HfS₂Se₆Sn₃, freestanding sheet
functional: PBE
EA: 5.74 eV